BEEF-vdW gives v_{Zn}^{×} (site 3 of 4) in monoclinic ordered Cd0.5Zn0.5O in Cm (supercell of 32 atoms) (remark: doubtful: the moment doesn't fit the electron count, so bands are partly filled on this k-mesh) a net spin magnetic moment per cell of 1.806 μ_B and a maximum atom-resolved spin moment of 0.331 μ_B.
rVV10 predicts that a neutral Ge interstitial in Ge3SiC4 in P-6m2 (32-atom cell) (remark: doubtful: the moment doesn't fit the electron count, so bands are partly filled on this k-mesh) has a net spin magnetic moment per cell of 0.625 μ_B and a maximum atom-resolved spin moment of 0.033 μ_B.
HSE06 gives Sc_{V} in spinel Mg2O4V (1-in-4 replacement) a net spin magnetic moment per cell of 2 μ_B and a maximum atom-resolved spin moment of 0.809 μ_B.
TM predicts that Ni_{Nb} in cubic double perovskite AlNbO6Sr2 (1-in-4 replacement) (remark: doubtful) has a net spin magnetic moment per cell of 0.000 μ_B and a maximum atom-resolved spin moment of 0.000 μ_B.
PBEsol gives Na_{Sn} in LN-type O3SnZn (12.5% Na substitution) a net spin magnetic moment per cell of 3 μ_B and a maximum atom-resolved spin moment of 0.212 μ_B.
AM05 gives As_{S} (site 2 of 2) in orthorhombic ordered PbS0.75Te0.25 in Cmmm (1-in-12 replacement) (remark: doubtful) a net spin magnetic moment per cell of 0.123 μ_B and a maximum atom-resolved spin moment of 0.036 μ_B.
r²SCAN+rVV10 gives Mn substituting for V in tetragonal scheelite BiVO4 in I41/a (1 in 4) a net spin magnetic moment per cell of 2 μ_B and a maximum atom-resolved spin moment of 1.565 μ_B.
r2SCAN predicts that v_{Cl}^{×} in trigonal CaCl6CsSb in P312 (supercell of 27 atoms) has a net spin magnetic moment per cell of 1 μ_B and a maximum atom-resolved spin moment of 0.399 μ_B.